First-principles data

| Formula | Symmetry | System | Functional | Result |
|---|---|---|---|---|
| CrRu8 | I4/mmm, No. 139 | - | DFT (r2SCAN) | elastic tensor component C33 473.9 GPa; elastic tensor component C44 238.3 GPa; Voigt-Reuss-Hill Poisson ratio ν_VRH 0.273; vL (polycrystal) 6.846 km s⁻¹; speed of sound (shear waves, polycrystal) 3.826 km s⁻¹; θD^el 534.4 K |
| LiScSeTe | R3m, No. 160 | - | DFT (PBEsol) | elastic tensor component C33 21.43 GPa; elastic tensor component C44 6.71 GPa; Voigt-Reuss-Hill Poisson ratio ν_VRH 0.408; vL (polycrystal) 3.024 km s⁻¹; speed of sound (shear waves, polycrystal) 1.194 km s⁻¹; θD^el 132.1 K |
| Ta6WPd | I4/mmm | - | HISS | elastic tensor component C33 263.5 GPa; elastic tensor component C44 125.1 GPa; Voigt-Reuss-Hill Poisson ratio ν_VRH 0.325; vL (polycrystal) 4.629 km s⁻¹; speed of sound (shear waves, polycrystal) 2.355 km s⁻¹; θD^el 303.8 K |
| Lu3N2Sn2Ti | P3m1, No. 156 | - | DFT (PBEsol) | elastic tensor component C33 229.9 GPa; elastic tensor component C44 78.70 GPa; Voigt-Reuss-Hill Poisson ratio ν_VRH 0.238; vL (polycrystal) 4.685 km s⁻¹; speed of sound (shear waves, polycrystal) 2.746 km s⁻¹; θD^el 350.5 K |
| YHfZr6Cu4 | I4mm | - | DFT (PBEsol) | elastic tensor component C33 152.0 GPa; elastic tensor component C44 62.06 GPa; Voigt-Reuss-Hill Poisson ratio ν_VRH 0.307; vL (polycrystal) 4.751 km s⁻¹; speed of sound (shear waves, polycrystal) 2.507 km s⁻¹; θD^el 312.3 K |
| As2Li3Sc | P-3m1, No. 164 | - | hybrid DFT (HSE06) | elastic tensor component C33 123.7 GPa; elastic tensor component C44 52.01 GPa; Voigt-Reuss-Hill Poisson ratio ν_VRH 0.178; vL (polycrystal) 5.881 km s⁻¹; speed of sound (shear waves, polycrystal) 3.681 km s⁻¹; θD^el 480.5 K |
| Cd2S3Zn | P3m1, No. 156 | - | DFT (PBEsol) | elastic tensor component C33 116.4 GPa; elastic tensor component C44 17.29 GPa; Voigt-Reuss-Hill Poisson ratio ν_VRH 0.358; vL (polycrystal) 4.455 km s⁻¹; speed of sound (shear waves, polycrystal) 2.095 km s⁻¹; θD^el 247.3 K |
| AlMg3Pt4 | I4/mmm, No. 139 | - | DFT (PBEsol) | elastic tensor component C33 206.7 GPa; elastic tensor component C44 89.15 GPa; Voigt-Reuss-Hill Poisson ratio ν_VRH 0.280; vL (polycrystal) 4.588 km s⁻¹; speed of sound (shear waves, polycrystal) 2.535 km s⁻¹; θD^el 340.9 K |
| GaInLu4N2 | P-6m2, No. 187 | in the Y4InGaN2 lattice | DFT (PBEsol) | elastic tensor component C33 137.3 GPa; elastic tensor component C44 49.66 GPa; Voigt-Reuss-Hill Poisson ratio ν_VRH 0.194; vL (polycrystal) 3.829 km s⁻¹; speed of sound (shear waves, polycrystal) 2.361 km s⁻¹; θD^el 286.0 K |
| Ca3LaPd4 | P4/mmm, No. 123 | - | DFT (r2SCAN) | elastic tensor component C33 88.40 GPa; elastic tensor component C44 19.98 GPa; Voigt-Reuss-Hill Poisson ratio ν_VRH 0.324; vL (polycrystal) 3.836 km s⁻¹; speed of sound (shear waves, polycrystal) 1.956 km s⁻¹; θD^el 231.6 K |
| InSSc2 | P63/mmc, No. 194 | - | DFT (PBEsol) | elastic tensor component C33 146.6 GPa; elastic tensor component C44 63.86 GPa; Voigt-Reuss-Hill Poisson ratio ν_VRH 0.249; vL (polycrystal) 5.559 km s⁻¹; speed of sound (shear waves, polycrystal) 3.216 km s⁻¹; θD^el 389.5 K |
| AgMg5Rh | P4/mmm, No. 123 | - | AM05 | elastic tensor component C33 75.76 GPa; elastic tensor component C44 31.28 GPa; Voigt-Reuss-Hill Poisson ratio ν_VRH 0.315; vL (polycrystal) 4.898 km s⁻¹; speed of sound (shear waves, polycrystal) 2.546 km s⁻¹; θD^el 314.0 K |
| Cu5Ni2Pd | I4/mmm, No. 139 | - | hybrid DFT (HSE06) | elastic tensor component C33 186.1 GPa; elastic tensor component C44 92.61 GPa; Voigt-Reuss-Hill Poisson ratio ν_VRH 0.340; vL (polycrystal) 4.897 km s⁻¹; speed of sound (shear waves, polycrystal) 2.409 km s⁻¹; θD^el 352.2 K |
| Ba2Pd6GeAs | R-3m | - | DFT (r2SCAN) | elastic tensor component C33 123.2 GPa; elastic tensor component C44 20.99 GPa; Voigt-Reuss-Hill Poisson ratio ν_VRH 0.377; vL (polycrystal) 3.927 km s⁻¹; speed of sound (shear waves, polycrystal) 1.748 km s⁻¹; θD^el 210.3 K |
| Br2Ge | P-3m1, No. 164 | - | rev-vdW-DF2 | elastic tensor component C33 23.20 GPa; elastic tensor component C44 6.92 GPa; Voigt-Reuss-Hill Poisson ratio ν_VRH 0.274 |
| LaNi2Pd3 | P6/mmm, No. 191 | - | DFT (r2SCAN) | elastic tensor component C33 243.2 GPa; elastic tensor component C44 60.49 GPa; Voigt-Reuss-Hill Poisson ratio ν_VRH 0.331; vL (polycrystal) 4.800 km s⁻¹; speed of sound (shear waves, polycrystal) 2.414 km s⁻¹; θD^el 315.3 K |